DFT results

free-standing slab model of the anatase (I41/amd) TiO₂ (101) surface containing 6 cation layers, unpassivated slab, 2×1 in-plane supercell, 2 Ga in place of Ti and 1 missing O per 39 Å², dopants in the second cation plane | PBEsol on r²SCAN+rVV10 geometries (remark: the same calculation in r2SCAN+rVV10 missed its lab check) | segregation energy of Ga from the film's middle, negative if favorable: -0.002 eV per Ga